DFT results

formula	space group	case	functional	result	measured
triclinic Na5H5B6O14	P-1	-	HSE06	high-frequency dielectric constant 2.27; lowest zone-center optical phonon frequency -780 cm^-1; max. Gamma-point phonon frequency (incl. LO/TO splitting) 3358 cm^-1	-
ZrV2O6I2	P-3m1	-	r²SCAN	calculated bandgap 2.07 eV	-
monoclinic RuAsTe	P21/c	temperature: 300	r²SCAN	maximum directional lattice thermal conductivity at room temperature from the Boltzmann transport equation with r2SCAN 23.33 W m-1 K-1; κ_lat along the lowest-conductivity axis (T = 300 K, BTE, r²SCAN) 20.18 W m-1 K-1; κL,max/κL,min at room temperature (r2SCAN, BTE) 1.16; isotopically pure average lattice thermal conductivity at room temperature (r2SCAN, BTE) 24.07 W m-1 K-1; r2SCAN Boltzmann-equation mean phonon linewidth relative to frequency at room temperature 0.2 %; proportion of κL due to wave-like phonon tunnelling at room temperature (Boltzmann equation, r2SCAN) 0.0 %	-
rhombohedral NaTaO3	R3m	-	r²SCAN	high-frequency dielectric constant 4.57; lowest zone-center optical phonon frequency 30 cm^-1; max. Gamma-point phonon frequency (incl. LO/TO splitting) 875 cm^-1; mean infrared-active phonon frequency 31 cm^-1	-
hexagonal SrRh3Pb5	P6/mmm	-	r²SCAN	mean atomic volume 26.1 Å³ per atom	-
HgSc2S4	Fd-3m	-	r²SCAN	calculated bandgap 0.54 eV	-
monoclinic Sb2SiS2F6	C2	-	an independent-particle absorption spectrum (r2SCAN+rVV10, shifted to HSE06's gap)	birefringence Δn at 589 nm 0.108; refractive index n (λ = 589 nm) 2.05; calculated optical absorption edge minus bandgap 0.34 eV	-
monoclinic K2VMo5S6	Pm	-	r2SCAN+rVV10	ωp,max/ωp,mid 10.9	-
K3PdAs	Cmcm	-	r2SCAN+rVV10	calculated bandgap 0.00 eV	-
ThB2	P6/mmm	-	PBEsol	thermal pressure coefficient at room temperature (PBEsol) 2.95 MPa/K	-
tetragonal Li6PbSi	P4/mmm	compare: mixture	LDA against the same mixture	formation energy with respect to competing phases (LDA) 34 meV atom⁻¹	-
CsOs2B2	I4/mmm	wavelength: 633, thickness: 10	r2SCAN, for the best-conducting or the mean polarisation	lowest plasmon energy (best-conducting or mean polarization) 1.25 eV	-
Sr2RuRh4B4	Fmmm	-	r²SCAN	logarithmic moment ω_log of the Eliashberg spectral function at the r2SCAN level 17.8 meV; clean-limit London penetration depth (r2SCAN) 80 nm; ξ_clean (r²SCAN) 34 nm; r2SCAN superconducting gap anisotropy on the Fermi surface 97 %; r2SCAN-calculated λ × mean-squared phonon energy 803 meV²	-
CaGeO3 perovskite	Pnma	-	r²SCAN	high-frequency dielectric constant 4.08; lowest zone-center optical phonon frequency 150 cm^-1; max. Gamma-point phonon frequency (incl. LO/TO splitting) 794 cm^-1; lowest polar transverse optical phonon frequency ωTO 164 cm^-1; birefringence Δn at zero frequency 0.22	-
alpha-NaSbS2	-	-	G0W0@r2SCAN, before the exciton	calculated G₀W₀ quasiparticle gap (excitonic effects neglected) 1.80 eV	-
Ba2PdBiS	P63/mmc	-	r²SCAN	formation energy per atom -1.46 eV/atom	-
HfNBr	Pmmn	-	r²SCAN	average electron effective mass 0.53 m_0	-
sulvanite-type Cu3NbSe4	-	-	r²SCAN	net magnetic moment μ 0.00 Bohr magnetons per atom	-
orthorhombic (NH4)2CuBr3	Pnma	-	HSE06	calculated smallest direct band-gap energy Eg,dir 3.56 eV	-
orthorhombic CaBeI4	Cmcm	-	r2SCAN+rVV10	mean atomic volume 36.6 Å³ per atom	-
KNaAl2H8	R-3m	-	r2SCAN+rVV10	formation energy per atom -0.24 eV/atom	-
HgI3	Pmmn	-	r2SCAN+D4, from the optical spectrum	conduction-electron plasma energy 3.60 eV	-
rhombohedral Ca2MgWO6	R3	-	r²SCAN	r2SCAN electronic dielectric constant 4.07	-
GaAs	-	-	DD-r2SCANH with spin-orbit coupling	calculated bandgap 1.19 eV	band gap = 1.42 eV (298 K, direct)